First-principles data

## amorphous Si$_2$N$_2$O surface terminated with 1.7 NH$_2$, 3.4 OH and 3.4 NH groups per nm², reaction N-H* + MoOCl4 → N-MoOCl3* + HCl, 1.18 nm² surface unit cell
r²SCAN+rVV10 results
remark: not checked against measurements; its edge-sharing tetrahedra may be unusually reactive; one patch of a glass that a learned potential made; other bonds change too; the slab has a lower form
reaction energy (from the separated reactants to the adsorbed products): -0.46 eV
reaction energy (from the separated reactants to the separated products): -0.17 eV
desorption energy of the gaseous product: 0.29 eV

## gas-phase reaction WCl5 + C6H5OH → W(OC6H5)Cl4 + HCl, second reactant: a molecular model of a phenolic hydroxyl; surface modeled: an oxidised carbon mask, or a resist
ωB97X-D3(BJ) results
W-Cl distance (reacting bond in the first reactant): 2.30 Å
W-Cl Mayer bond order (reacting bond in the first reactant): 1.10
Hirshfeld charge on the W in the first reactant: 0.51 e
H-O distance (reacting bond in the second reactant): 0.96 Å
H-O Mayer bond order (reacting bond in the second reactant): 0.96

## fourth transition state in the aqueous cleavage of the Si-O bond of Si(OSiH3)2F-OSiH3 (a cluster model of SiO2) by water (helped by H2PO4⁻), 3 further explicit waters, etchant at 1 mol/L, associative path; at this point: Si-O breaks
B3LYP-D4/C-PCM results
Si-O distance (bond to the leaving group): 2.263 Å
magnitude of the imaginary frequency: 120 cm-1

## conversion of adsorbed Al(CH$_3$)$_2$Cl$_2$ and adsorbed Rh(CO)$_2$ into adsorbed Rh(CH$_3$)(CO)$_2$ and adsorbed Al(CH$_3$)Cl$_2$ on Al/Rh-terminated RhAl(110)
rev-vdW-DF2 results
remark: the saddle is only one stage's, and another may be higher; DFT didn't follow the whole path; the saddle is mainly another motion than the bond's breaking
Al-C distance in the transition state (breaking bond): 2.33 Å
C-Rh distance in the transition state (forming bond): 2.14 Å
magnitude of the transition state's imaginary frequency (rigid slab): 63 cm-1
net Bader charge on the adsorbate in the transition state: -1.36 e
zero-point correction to the forward barrier: 0.03 eV

## theta-Al2O3 in C2/m, vacancy of Al, charge +2, spin 3/2, on the Al site with 4 O at a mean 1.77 Å, about C1 symmetry, nucleus: Al with 6 O at 1.78 to 2.10 Å, part of the defect, 3.49 Å from the atom with the most spin
PBEsol on HSE06 geometries results
remark: a lower, rearranged state exists; the state is in doubt; the ground state is unsure
quadrupole coupling eQVzz/h of ²⁷Al: -9.84 MHz
net spin on the atom (in its Voronoi cell): -0.006 electrons

## rock-salt TiN in Fm-3m, O on N's site next to a vacancy of N, in the lowest form on its migration path
RPBE results
remark: a rival form or path lies close; not checked against measurements
relaxation volume: 0.8 Å³

## a-HfO$_2$ (6.7 OH/nm²) after the reaction O-H* + Ru(EtCp)2 → O-Ru(EtCp)* + EtCpH, reaction Ru(EtCp)* + H2 → RuH* + EtCpH, 1.19 nm² surface unit cell
ωB97M-V//r²SCAN+rVV10 results
remark: not checked against measurements; one patch of a glass that a learned potential made; other bonds change too
reaction energy (from the separated reactants to the separated products): 2.69 eV

## uncovered (111) face of rhodium, Cl atom (bonded to B, and to Rh of the surface; one of 3 alike) of intact adsorbed BCl3, surface coverage 1.01 nm⁻²
r²SCAN+rVV10 results
remark: at best metastable, as a reacted form is lower
bond length Cl-B: 1.89 Å
bond length Cl-Rh (to the surface): 2.54 Å
height above the adsorbate-free surface's top heavy atom: 2.5 Å